First-principles data

tetragonal Mn2FeCo [P4mm, #99], +1.5% (110) biaxial strain | GGA-PBE | strain normal to the (110) plane: -0.971 %
BaSrZrTiO6 [F-43m], +2% biaxial strain in the (001) plane | MACE-MPA-0 (machine-learned potential) | volume: 14.2 Å³ per atom
orthorhombic TaNbAsP [Imm2, #44] | WC | mean Fermi velocity: 3.383 10⁵ m/s
rhombohedral Na2ClBr [R-3m, #166] | PBE+SOC | calculated smallest direct gap: 4.011 eV
tetragonal Ba3In2O6 [I4/mmm, #139], +2.4% [001] uniaxial strain | GGA-PBEsol | mean transverse strain: -0.549 %
jimboite (Mn3B2O6) | r2SCAN meta-GGA | net moment: 0.00 μB per atom
rhombohedral Cd2Zn3S4Se [R3m, #160], at 1 GPa | Stillinger-Weber (force field) | volume: 22.1 Å³ per atom
rhombohedral CoCu [R-3m, #166], +1.5% [11-20] uniaxial strain | MEAM (force field) | energy relative to the unstrained cell: 1.538 meV/atom | uniaxial stress, positive in tension: 2.776 GPa
monoclinic LaGe2TaO6 [C2/m, #12] | MACE-MPA-0 (machine-learned potential) (remark: without LO-TO splitting) | top optical phonon: 756 cm⁻¹
BiSbS2 [P3m1] | vdW-DF-cx (remark: doubtful: it includes the strain energy of another functional's geometry) | energy of formation: -0.38 eV per atom
trigonal InAl5N5As [P3m1, #156] | PET-MAD-S 1.6 (machine-learned potential) (remark: doubtful: it includes the strain energy of another functional's geometry) | energy of formation: -1.02 eV per atom
hexagonal In2GaAlO6 [P-6m2, #187] | SevenNet-l3i5 (machine-learned potential) | elastic constant C44: 95.68 GPa | Poisson's ratio (Hill average): 0.305 | longitudinal speed of sound in a polycrystal: 6.726 km/s | transverse speed of sound in a polycrystal: 3.560 km/s | elastic Debye temperature: 522.9 K
tetragonal CoPtSi4 [P4/mmm, #123] | MACE-MPA-0 (machine-learned potential) | energy of formation: -0.44 eV per atom
cubic Cd3Sb2 [Pn-3m, #224] | r2SCAN meta-GGA | volume: 30.9 Å³ per atom
B20 CoGe, at 15 GPa | r2SCAN meta-GGA | volume: 11.2 Å³ per atom
2H-WTe2 | HSE06@PBE | calculated smallest direct gap: 1.441 eV